Calculated properties

Calculations on Th$_4$Si$_3$Cl$_2$ [P$\bar{3}$m1] with r²SCAN+rVV10 yield an energy above competing phases of 27 meV/atom and a states at Fermi level of 0.55 per eV per atom.